First-principles data

1. amorphous indium gallium zinc oxide (In:Ga:Zn = 3:2:1 in atomic ratio) with interstitial hydrogen, 174-atom supercell, sample 7: r²SCAN + transition-state theory (remark: a learned potential made the glass; the activation energy is too high, to judge by measurements) Arrhenius E$_{a}$ of defect diffusivity D, charge +1, 100–400 °C 1.37 eV, log10 of the diffusion pre-exponential factor D$_{0}$ in cm²/s, charge state +1, 100 to 400 °C -0.5
2. amorphous 4:2:3 indium-gallium-zinc oxide, O atom (of a hydroxyl; neighbours In at 2.14 Å (which has 5 O), In at 2.22 Å (6 O); H at 0.974 Å; 0.97 Å from the defect) at interstitial H (charge -1; as a hydroxyl; nearest metals In at 2.6 Å, In at 2.7 Å, In at 3.0 Å, Zn at 3.0 Å and In at 3.2 Å): HSE06 ΔSCF on r²SCAN geometries (remark: a learned potential made the glass; metals trap two of the electrons, and in HSE06 such forms are almost never as stable as charge +1; without the cell's charged background, about 0.2 eV higher per unit of positive charge) core-electron binding energy shift ΔCEBE of O 1s from the O mean in the defect-free film 1.14 eV